Calculated properties

VCr2AlO6 [R3] was studied in r²SCAN (remark: not the ground state; doubtful: it includes the strain energy of another functional's geometry), where its formation energy from the elements equals -2.68 eV atom⁻¹.
GeBi2S2Te2 [R3m] was studied in r2SCAN+rVV10 (remark: doubtful: it includes the strain energy of another functional's geometry), where its formation energy from the elements equals -0.19 eV atom⁻¹.
Experiment gives Mg2Ge (Fm-3m) a formation enthalpy of -115 kJ/mol (CaF2 type (C1), 298 K). antifluorite dimagnesium germanide was studied in r²SCAN, where its formation energy from the elements equals -0.35 eV atom⁻¹.
Within GGA-PBEsol, CsRbMg2Br3I3 [P-6m2] is found to have a formation energy from the elements of -1.60 eV atom⁻¹.
Within r²SCAN, a 2D slab of Ge4SSeTe2 [Pm, monoclinic] (1L) (remark: doubtful: it includes the strain energy of another functional's geometry) is found to have a formation energy from the elements of -0.06 eV atom⁻¹.
In3PAsSb [Cm] was studied in SCAN (remark: doubtful: it includes the strain energy of another functional's geometry), where its formation energy from the elements equals -0.25 eV atom⁻¹.
In the lab, CoSi2 (Fm-3m) shows a formation enthalpy of -24.6 kcal/mol (298 K). Within PW91, fluorite-type cobalt disilicide (remark: doubtful: it includes the strain energy of another functional's geometry) is found to have a formation energy from the elements of -0.43 eV atom⁻¹.
ZrTaN2 [P-6m2, hexagonal] was studied in GGA-PBE, where its formation energy from the elements equals -1.36 eV atom⁻¹.
Within GGA-PBEsol, Nb4VSe8 [P63/mmc, hexagonal] is found to have a formation energy from the elements of -0.97 eV atom⁻¹.
Within LAK, SnGeTe2 [Cm] (remark: doubtful: it includes the strain energy of another functional's geometry) is found to have a formation energy from the elements of 0.03 eV atom⁻¹.
Within LDA, CaBi2 [Cmcm, orthorhombic] (remark: doubtful: it includes the strain energy of another functional's geometry) is found to have a formation energy from the elements of -0.62 eV atom⁻¹.
Within PBE+D3(BJ), a sheet of InSbSeTe2 [R3m] (1 layer) is found to have a formation energy from the elements of -0.13 eV atom⁻¹.
Co2Cu [P-3m1, trigonal] was studied in GGA-PBEsol, where its formation energy from the elements equals 0.08 eV atom⁻¹.
Zr2Fe [I4/mcm, tetragonal] was studied in SevenNet-0 (machine-learned potential), where its formation energy from the elements equals -0.15 eV atom⁻¹.
Cd2Zn3S5 [R3m, rhombohedral] was studied in PBE+D3(BJ) (remark: doubtful: it includes the strain energy of another functional's geometry), where its formation energy from the elements equals -0.76 eV atom⁻¹.
Within PET-OMat-S (machine-learned potential), SnGe2Si9 [Cm, monoclinic] is found to have a formation energy from the elements of 0.06 eV atom⁻¹.
Within MACE-MPA-0 (machine-learned potential), MgCdZn2O4 [I4/mmm, tetragonal] is found to have a formation energy from the elements of -1.65 eV atom⁻¹.
Y2ScInN4 [P4mm] was studied in PET-OMat-S (machine-learned potential), where its formation energy from the elements equals -1.28 eV atom⁻¹.
Within GGA-PBE, Ti3CuAl2 [P2/m] is found to have a formation energy from the elements of -0.30 eV atom⁻¹.
LaLu2YO6 [Pm] was studied in SevenNet-l3i5+D3(BJ) (machine-learned potential), where its formation energy from the elements equals -3.61 eV atom⁻¹.
RePtS2Te2 [Imm2, orthorhombic] was studied in GGA-PBEsol, where its formation energy from the elements equals -0.26 eV atom⁻¹.
Within r²SCAN, Na2ThF6 [P-62m, hexagonal] is found to have a formation energy from the elements of -3.84 eV atom⁻¹.
Within PW91, LaFeSi [P4/nmm, tetragonal] (remark: doubtful: it includes the strain energy of another functional's geometry) is found to have a formation energy from the elements of -0.50 eV atom⁻¹.
Within LDA, Hg2Zn3S4Se [Imm2, orthorhombic] is found to have a formation energy from the elements of -0.62 eV atom⁻¹.
Within LDA, VS2 (vanadium(IV) sulfide) [R-3m, rhombohedral] (remark: doubtful: it includes the strain energy of another functional's geometry) is found to have a formation energy from the elements of -1.06 eV atom⁻¹.
Within SCAN, CoNi4Al3Si2 [Amm2, orthorhombic] (remark: doubtful: it includes the strain energy of another functional's geometry) is found to have a formation energy from the elements of -0.64 eV atom⁻¹.
Within PET-MAD-S 1.6+D3(BJ) (machine-learned potential), Cs3Cd2PbF9 [P-3m1, trigonal] is found to have a formation energy from the elements of -2.77 eV atom⁻¹.
Within GGA-PBE, Sb4PO4Cl [C2/m, monoclinic] is found to have a formation energy from the elements of -0.88 eV atom⁻¹.
Within PET-OMAD-S (machine-learned potential), TiTaC [Imma, orthorhombic] is found to have a formation energy from the elements of -0.67 eV atom⁻¹.
Within r²SCAN, Pt2Mo-type VNi2 (remark: doubtful: it includes the strain energy of another functional's geometry) is found to have a formation energy from the elements of -0.22 eV atom⁻¹.
Within MACE-MPA-0 (machine-learned potential), MnCoS2 [R-3m, rhombohedral] is found to have a formation energy from the elements of -0.31 eV atom⁻¹.
Ga5P3As2 [R3m, rhombohedral] was studied in GGA-PBE, where its formation energy from the elements equals -0.39 eV atom⁻¹.